Simulation summary

| Formula | Symmetry | Method | Formation energy per atom [eV/atom] |
|---|---|---|---|
| Ni3SnSi | P-6m2, #187 | r2SCAN | -0.4 |
| Li2HfPtSb2 | P-4m2, #115 | r2SCAN+rVV10 | -0.7 |
| tetragonal LaVO4 | I41/amd | r2SCAN | -3.3 |
| ordered HgIn0.75Ga1.25S4 | I-4, #82 | r2SCAN | -0.6 |
| Ag11Sb | P-3m1, #164 | r2SCAN | 0.0 |
| KIrGe | Cmcm | r2SCAN | -0.4 |
| Er4Cu(C2O4)2(HPO3)4(OH)·7H2O | P1 | r2SCAN | -1.8 |
| Pb3Mg4TiO12 | Pbca, #61 | r2SCAN+rVV10 | -2.2 |